First-principles data

Within DFT (r2SCAN), the point defect Au(Ti) in tetragonal barium titanate (#99) (remark: the perfect host is probably unstable at 0 K) is found to have a distance between Au and its nearest neighbor O in the +1 charge state of 2.01 angstrom, an Au displacement from the ideal lattice site, charge state +1 of 0.15 angstrom, a distance between Au and its nearest neighbor O in the -1 charge state of 2.02 angstrom, an Au displacement from the ideal lattice site, charge state -1 of 0.11 angstrom, a distance between Au and its nearest neighbor O in the -2 charge state of 2.13 angstrom and an Au displacement from the ideal lattice site, charge state -2 of 0.10 angstrom.
Au on Nb's site in ferroelectric LiNbO3 (R3c) was studied in hybrid DFT (HSE06) (remark: this charge state isn't settled), where its distance between Au and its nearest neighbor O in the +4 charge state equals 1.92 angstrom, its Au displacement from the ideal lattice site, charge state +4 equals 0.56 angstrom, its distance between Au and its nearest neighbor O in the +3 charge state equals 1.95 angstrom, its Au displacement from the ideal lattice site, charge state +3 equals 0.29 angstrom, its distance between Au and its nearest neighbor O in the +2 charge state equals 1.94 angstrom and its Au displacement from the ideal lattice site, charge state +2 equals 0.25 angstrom.
The point defect Au(i) in C-type dysprosium oxide was studied in DD-RSH-CAM (remark: this charge state isn't settled), where its distance between Au and its nearest neighbor O in the -2 charge state equals 2.46 angstrom and its distance between Au and its nearest neighbor O in the -3 charge state equals 2.50 angstrom.
The point defect Au(W) in tungsten trioxide (WO3) (#14) was studied in hybrid DFT (HSE06) (remark: this charge state isn't settled), where its distance between Au and its nearest neighbor O in the +1 charge state equals 1.92 angstrom, its Au displacement from the ideal lattice site, charge state +1 equals 0.74 angstrom, its distance between Au and its nearest neighbor O in the 0 charge state equals 1.92 angstrom, its Au displacement from the ideal lattice site, charge state 0 equals 0.73 angstrom, its distance between Au and its nearest neighbor O in the -3 charge state equals 1.94 angstrom and its Au displacement from the ideal lattice site, charge state -3 equals 0.32 angstrom.
The point defect Au(La) in rhombohedral perovskite lanthanum aluminate was studied in DD-RSH-CAM, where its distance between Au and its nearest neighbor O in the +2 charge state equals 1.97 angstrom, its Au displacement from the ideal lattice site, charge state +2 equals 0.80 angstrom, its distance between Au and its nearest neighbor O in the +1 charge state equals 2.01 angstrom, its Au displacement from the ideal lattice site, charge state +1 equals 0.89 angstrom, its distance between Au and its nearest neighbor O in the 0 charge state equals 2.03 angstrom and its Au displacement from the ideal lattice site, charge state 0 equals 0.77 angstrom.